DFT results

ωB97X-D3(BJ) run on transition state of the gas-phase oxidative addition Rh(acac)(CO) + HF → RhH(acac)F(CO), singlet path; acac: acetylacetonate finished: interatomic distance R(F-H) of the cleaving bond = 1.37 Å, Mayer bond order (MBO) of the F–H bond being broken = 0.32, Rh-F distance (forming bond) = 2.03 Å, Mayer bond index for the forming Rh-F bond = 0.47, Rh-H distance (forming bond) = 1.55 Å, Mayer bond index for the forming Rh-H bond = 0.69
harmonic transition-state theory on rev-vdW-DF2 run on elementary step MoO2Cl2* → MoO2Cl* + Cl* on O-covered Mo(110) with 10.7 preadsorbed O atoms per nm², 1.12 nm² cell (remark: this method missed its lab check on clean surfaces' barriers; the layer rearranges into a higher form than its reference, and a lower one may exist; an adsorbed state may be short-lived; it may split as it lands; the layer has a lower arrangement that the search missed; the saddle has no imaginary mode on a rigid slab; DFT didn't follow the whole path; may be too fast, as any rise to the separated fragments isn't counted) finished: decadic logarithm of the forward rate coefficient in s⁻¹ at 200 °C = 11.3, decadic logarithm of the forward rate coefficient in s⁻¹ at 300 °C = 11.5, decadic logarithm of the forward rate coefficient in s⁻¹ at 400 °C = 11.6
r2SCAN molecular dynamics run on WSe2 (tungsten selenide), recoiling Se atom, 2H polytype, bonded to 3 W, 150-atom cell at 0 K, at r2SCAN+rVV10's lattice, kicked along [-1 0.04 0.96 0.42], 4° from pointing at a bonded neighbour, on a line that passes 0.2 Å from the W atom 2.5 Å ahead, one trajectory after a recoil of 35.7 eV finished: PKA displacement at t = 60.85 fs = 0.64 Å, PKA displacement at t = 94.2 fs = 1.67 Å, PKA displacement at t = 138.57 fs = 2.42 Å, PKA displacement at t = 208.58 fs = 2.00 Å, PKA displacement at t = 309.62 fs = 0.36 Å, PKA displacement at t = 465.83 fs = 0.60 Å
r²SCAN run on amorphous In-Ga-Zn oxide (In:Ga:Zn = 10:1:1), In atom (bonded to 6 O; 3.17 Å from the defect) at interstitial H (charge +1; as a hydroxyl; nearest metals In at 2.7 Å, In at 2.7 Å, In at 2.7 Å, In at 3.2 Å and In at 3.2 Å) (remark: such values missed their lab check, which had only other elements; a learned potential made the glass; the structure isn't a minimum in HSE06; the sign means little, as η is near 1) finished: ¹¹⁵In NMR quadrupolar coupling parameter C_Q = 310 MHz, quadrupolar asymmetry parameter ηQ = 0.95
r2SCAN+rVV10 run on bare Ni(111) slab, Co atom (in C6H5CoO; bonded to 6 C, and to 2 Ni of the surface) of the adsorbed product of the step CoCp(CO)2 → Co(C5H5)(CO)* + CO*, coverage 1.20 per nm² (remark: the product may have lower forms) finished: shortest Co–C bond length = 1.79 Å, largest bond length d(Co–C) = 2.10 Å, distance from Co to the nearest surface Ni atom = 2.27 Å, maximum Co–Ni bond distance to the substrate = 2.46 Å, vertical position with respect to the top non-H surface atom prior to adsorption = 2.0 Å
HSE run on a Ga dangling bond (backed by three N) near the interface of Si3N4 on the polar faces of GaN, 0.6 Å into the GaN from interface 1, the Ga face, (0001), of GaN against Si3N4, total charge 0, reaction: Ga• + HF → Ga-F + H (remark: one path at one site in one model; an end point may not be fully relaxed; not checked against measurements) finished: E(separated products) − E(separated reactants) = 0.35 eV
r2SCAN with semicore states run on amorphous indium-zinc oxide (1:2 In:Zn), O atom (bonded to 2 In and 2 Zn at 1.97 to 2.25 Å) (the lower in coupling of 2 such), defect-free, quenched sample 4 (remark: such values missed their lab check; a learned potential made the glass) finished: ¹⁷O quadrupolar coupling constant C_Q = -3.25 MHz
HSE run on low quartz (SiO2), vacancy–germanium complex (Vac_O–Ge_Si), net spin 1 μB at charge +1 and 0 μB at charge 0, in a metastable form at charge +1 (remark: one charge is never the lowest (negative U)) finished: ε(+/0) − Ev = 1.06 eV, Ec − ε(+/0) = 6.76 eV
LAK on r2SCAN geometries run on amorphous indium gallium zinc oxide with an atomic ratio of In:Ga:Zn = 1:3:6, 84 O atoms, defect-free, quenched sample 6 (remark: such values missed their lab check; a learned potential made the glass) finished: mean abs(C_Q) of O-17 over all sites = 3.37 MHz, mean oxygen-17 quadrupolar coupling magnitude C_Q for the 38 atoms with 3 metal nearest neighbours = 4.35 MHz, mean oxygen-17 quadrupolar coupling magnitude C_Q for the 46 atoms with 4 metal nearest neighbours = 2.57 MHz
r²SCAN run on CrSi2 (chromium silicide) [P6222, #180], C40 structure finished: q_Bader(Cr), 10-fold Si-coordinated site = 0.37 e, net Bader atomic charge of Si, site with 5 Si plus 5 Cr nearest neighbors = -0.19 e
HISS run on interstitial O near the interface of amorphous SiO2 on amorphous InGaZnO4, 1.8 Å into the amorphous SiO2 from interface 1, bonded to 2 Si at charge +2, bonded to 2 Si at charge -2 (remark: one site in one model; a metastable level in HSE06; includes a wider rearrangement of the stack; the defect moves or rebonds away from this site; not converged with the cell's size; an unsure charge correction; its depth differs with its charge; the same calculation in HSE06 missed its lab check) finished: thermodynamic charge-state transition energy (+2/+1) measured from the valence band top of amorphous InGaZnO4 = 1.74 eV
r2SCAN on HSE06 geometries run on ordered Hf0.5Zr0.5O2 [Pc, #7], manganese-on-hafnium substitution, polar orthorhombic phase, Hf and Zr in alternate (001) planes, charge +1, spin 2, about C1 symmetry, nucleus: Zr with 7 O at 2.02 to 2.33 Å, 3.28 Å from the atom with the most spin (remark: hardly checked against measurements for such a metal; a state with opposed spins is lower; the ground state is unsure; the isotropic part lacks core polarization; in a test radical the isotropic part was over 25% off the all-electron value) finished: Zr-91 spin-dipolar hyperfine constant A_dip (A∥ = A_iso + 2A_dip) = -0.43 MHz
optB88-vdW//rev-vdW-DF2 run on reaction Ru(hfac)2(CO)2* → Ru(hfac)2(CO)* + CO* on Ru(0001) precovered with 15.7 Zn per nm², 1.59 nm² cell, hfac: hexafluoroacetylacetonate (remark: the same calculation in rev-vdW-DF2 missed its lab check on clean surfaces' barriers) finished: energy barrier for the surface reaction from the adsorbed initial state = 1.61 eV, Ea,app (from the gas-phase reactant) = 0.95 eV
PBE0-D3(BJ)/SMD//B3LYP-D4 run on the aqueous cleavage of the Sn-O bond of Sn(OH)3-OIn(OH)2(H2O) (a cluster model of an oxide of In, Ga, Zn or Sn, such as IGZO or ITO) by HF with H3O⁺, 3 further explicit waters, etchant at 1 mol/L, its parts already together, a path on which the metal first binds the new group (remark: this method missed its lab check; includes the metal's uptake of water; the metal may hold too few waters; forms with a further bridge, which can be much lower, were left out) finished: relative Gibbs energy of intermediate 1 (bond intact, new group other than H2O on the metal center, 25 °C, separated reactants = 0) = -157.1 kJ mol⁻¹, ΔG of the second intermediate vs. separated reactants (bond intact, new ligand other than H2O on the metal, 25 °C) = -110.6 kJ mol⁻¹, ΔG(separated reactants → Sn-O cleavage TS3) at 25 °C = -107.8 kJ mol⁻¹, Gibbs free energy change from the separated reactants to the product complex at 25 °C = -134.3 kJ mol⁻¹
HSE run on hexagonal La2O3 [P-3m1, #164], yttrium–yttrium complex (Y_La–Y_La), charge +1, spin 1/2, about Cs symmetry, nucleus: La with 7 O at 2.36 to 2.69 Å, 2.64 Å from the atom with the most spin finished: N↑ − N↓ in the atom's Voronoi cell = -0.006 electrons, site-projected net spin of p character (PAW sphere) = -0.001 electrons, d-orbital spin population in the atom's PAW sphere = -0.002 electrons, Nf↑ − Nf↓ in the atom's PAW sphere = -0.001 electrons
HSE06 on r2SCAN geometries run on amorphous gallium-zinc oxide (1:1 Ga:Zn), Ga atom (bonded to 4 O; 3.59 Å from the defect) at an O vacancy (charge 0; the missing O was bonded to 2 Ga and 1 Zn; nearest metals Ga at 1.6 Å, Zn at 1.7 Å, Ga at 2.8 Å, Zn at 3.0 Å and Ga at 3.2 Å) (remark: such values missed their lab check; a learned potential made the glass) finished: ⁷¹Ga quadrupole coupling constant (C_Q) = -15.1 MHz
r²SCAN run on Na-doped tetragonal (P42/nmc) HfO2 with Na on 6.25% of cation sites and compensating vacancies on 4.69% of O sites, stress-free, one quasi-random Hf30Na2O61 cell (remark: not checked against measurements; the tetragonal cell is distorted, and is tetragonal only on average) finished: average high-frequency dielectric constant ε∞ = 4.54
HSE06 (partly with r2SCAN force constants) + T-matrix and Boltzmann transport run on monoclinic HfO2 [P21/c, #14], chromium-on-hafnium substitution, charge -1, 3 unpaired electrons, no free-carrier scattering, 1e20 defects/cm³ (remark: the same calculation in r2SCAN missed its lab check on dopants that give free carriers; the defect's scattering is probably a little low; leaves out scattering by the defect's spin or reorientation; the host's anharmonic force constants fit less well than usual) finished: avg. phonon-defect scattering rate (ΔIFC only, f = 1.5 THz) = 1.1 ns⁻¹, avg. phonon-defect scattering rate (ΔIFC only, f = 2 THz) = 4.8 ns⁻¹, avg. phonon-defect scattering rate (ΔIFC only, f = 3 THz) = 42 ns⁻¹, avg. phonon-defect scattering rate (ΔIFC only, f = 4 THz) = 47 ns⁻¹, avg. phonon-defect scattering rate (ΔIFC only, f = 6 THz) = 47 ns⁻¹, avg. phonon-defect scattering rate (ΔIFC only, f = 8 THz) = 64 ns⁻¹
LAK on r2SCAN geometries run on amorphous In-Ga-Zn oxide (In:Ga:Zn = 3:2:1), O atom (bonded to 2 In and 1 Ga; 3.76 Å from the defect) at interstitial H (charge +1; as a hydroxyl; nearest metals Zn at 2.3 Å, In at 2.4 Å, In at 2.6 Å, In at 2.7 Å and In at 3.5 Å) (remark: such values missed their lab check; a learned potential made the glass) finished: ¹⁷O quadrupolar coupling constant C_Q = 4.82 MHz
PBEsol on HSE06 geometries run on MgO [Fm-3m], Ga on Mg's site next to Na on Mg's site, charge -1, spin 1/2, about C2v symmetry, nucleus: Na with 6 O at 2.21 to 2.23 Å, part of the defect, 2.89 Å from the atom with the most spin (remark: this charge is never the stable one) finished: ²³Na quadrupolar coupling constant CQ = 0.49 MHz, N↑ − N↓ in the atom's Voronoi cell = 0.002 electrons
LAK on r2SCAN geometries run on amorphous In-Zn oxide (In:Zn = 2:1), O atom (bonded to 4 In at 2.14 to 2.17 Å), defect-free, quenched sample 5 (remark: such values missed their lab check; a learned potential made the glass; the sign means little, as η is near 1) finished: ¹⁷O quadrupolar coupling constant C_Q = -1.73 MHz
r2SCAN+rVV10//rev-vdW-DF2 run on reaction CoCp2(g) + 20/3 O3(g) → Co(s) + 10 CO2(g) + 5 H2(g) (remark: this method missed its lab check, putting depositions too far uphill) finished: ZPE-uncorrected reaction energy (electronic energies only) = -52.26 eV, reaction Gibbs energy at 200 °C with all gaseous species at partial pressures of 1 bar = -57.05 eV, reaction Gibbs energy at 300 °C with all gaseous species at partial pressures of 1 bar = -57.94 eV, reaction Gibbs energy at 400 °C with all gaseous species at partial pressures of 1 bar = -58.84 eV
r²SCAN run on amorphous indium gallium zinc oxide with an atomic ratio of In:Ga:Zn = 5:1:6, In atom (bonded to 5 O; 3.80 Å from the defect) at interstitial H (charge -1; as H on metal; nearest metals Zn at 1.6 Å, In at 2.0 Å, Zn at 2.4 Å, Zn at 2.6 Å and Zn at 3.2 Å) (remark: such values missed their lab check, which had only other elements; a learned potential made the glass; usually not the lowest form at this charge; includes a lasting rearrangement of the glass) finished: ¹¹⁵In NMR quadrupolar coupling parameter C_Q = -234 MHz, quadrupolar asymmetry parameter ηQ = 0.29
harmonic transition-state theory on r2SCAN+rVV10//rev-vdW-DF2 run on Ta(NH2)I4* → TaI4* + NH2* on TaN(10-11) (ε phase, N-term.) (remark: the same calculation in rev-vdW-DF2 missed its lab check on barriers; the barrier may be far too high, as the path may not begin at the reactant's lowest pose; only an estimate, as no saddle converged) finished: decadic logarithm of the forward rate coefficient in s⁻¹ at 200 °C = 2.0, decadic logarithm of the forward rate coefficient in s⁻¹ at 300 °C = 4.0, decadic logarithm of the forward rate coefficient in s⁻¹ at 400 °C = 5.4, log10 of the reverse reaction rate per site in s⁻¹ at unit coverages and 300 °C = -1.0
harmonic transition-state theory on optB88-vdW//rev-vdW-DF2 run on reaction Rh(C2H4)2(Cp)* → Rh(cyclo[CCHCHCHCH])(C2H4)2* + H* on Rh(100) (remark: the same calculation in rev-vdW-DF2 missed its lab check on barriers; an adsorbate's ring lies on the surface, and has nearly left its metal; the barrier may be far too high, as the path may not begin at the reactant's lowest pose) finished: decadic logarithm of the forward rate coefficient in s⁻¹ at 200 °C = 8.4, decadic logarithm of the forward rate coefficient in s⁻¹ at 300 °C = 9.1, decadic logarithm of the forward rate coefficient in s⁻¹ at 400 °C = 9.6, log10 of the reverse reaction rate per site in s⁻¹ at unit coverages and 300 °C = 2.3
ωB97M-V//ωB97X-D3(BJ) run on gas-phase dissociative ionization e⁻ + SeH(SMe) → SeH + SMe⁺ (rearranged) + 2 e⁻ (remark: not checked against measurements) finished: thermochemical onset at 0 K = 10.15 eV
HSE run on AlN (aluminum nitride), titanium–carbon complex (Ti_Al–C_N), charge +1, spin 1/2, about C3v symmetry, nucleus: Al with 4 N at 1.89 to 1.90 Å, 2.97 Å from the atom with the most spin (remark: the isotropic part lacks core polarization) finished: a_iso(²⁷Al) = 9.06 MHz, ²⁷Al dipolar hyperfine coupling b (A∥ = a_iso + 2b) = 0.40 MHz
HSE run on corundum (Al2O3), carbon-on-aluminum substitution, charge -1 finished: separation between carbon and its 4th closest neighboring oxygen atom = 2.23 Å, bond-stretching force constant k between C and its 4th closest O atom = 0.9 eV/Å², separation between carbon and its 5th closest neighboring oxygen atom = 2.34 Å, bond-stretching force constant k between C and its 5th closest O atom = 0.9 eV/Å², separation between carbon and its 6th closest neighboring oxygen atom = 2.61 Å, bond-stretching force constant k between C and its 6th closest O atom = 1.2 eV/Å²
r2SCAN+rVV10 run on tetragonal (P42/nmc) HfO2 with Ca on 3.12% of the cation sites and Ta on 6.25% of the cation sites, stress-free, one quasi-random Hf29Ta2CaO64 cell (remark: not checked against measurements; the tetragonal cell is distorted, and is tetragonal only on average) finished: pseudocubic short-axis length = 5.077 Å, intermediate pseudocubic lattice parameter = 5.082 Å, longest pseudocubic lattice parameter = 5.132 Å
r2SCAN+rVV10 run on a shorted capacitor of tetragonal (P4mm) KNbO3 (001) between Ag(001) electrodes, 17 cation planes thick, ending in NbO2, fcc Ag strained to fit the film, started as one domain, polarity named as it started (remark: not checked against measurements; the film split into two opposed domains, so its polarization and field are only means; carriers spilled into the film in r2SCAN+rVV10, so barriers and fields reflect a pinned band edge, not the interface) finished: polarization perpendicular to the film for the geometry of its central layers, taken at zero electric field = 9.3 μC/cm²
r2SCAN+rVV10 run on lone Mo adatom on the Ag-alloyed Al(111) surface, with Ag in 25% of top-layer sites (remark: this method missed its lab check on metal adatoms; the adatom is metastable, as it's lower once it enters or rearranges the surface; functionals disagree on its spin; the added element's arrangement is assumed) finished: Eb of the adatom relative to the free atom (negative = bound) = -2.482 eV
HSE06 on r2SCAN geometries run on amorphous indium gallium zinc oxide with an atomic ratio of In:Ga:Zn = 4:1:1, Zn atom (bonded to 4 O; 3.86 Å from the defect) at an O vacancy holding two H (charge 0; as two H on metals; the missing O was bonded to 3 In and 1 Zn; nearest metals In at 2.2 Å, Zn at 2.2 Å, In at 2.3 Å, In at 2.5 Å and Ga at 3.2 Å) (remark: such values missed their lab check; a learned potential made the glass) finished: ⁶⁷Zn C_Q = -28.3 MHz